DFT results

Calculations on TaNb2HfC4 (Pmmm, No. 47) with PET-MAD-S 1.6 (machine-learned potential) yield a shear modulus (Hill average) of 166.7 GPa, a Young's modulus (Hill average) of 411.1 GPa, a Poisson's ratio (Hill average) of 0.233, a longitudinal speed of sound in a polycrystal of 6.675 km/s, a transverse speed of sound in a polycrystal of 3.937 km/s and an elastic Debye temperature of 576.2 K.
With r²SCAN, we obtain for CdAg2SiSSe3 (Cm, No. 8) (-1% biaxial strain in the (001) plane) (remark: without LO-TO splitting) a top optical phonon of 475 cm-1.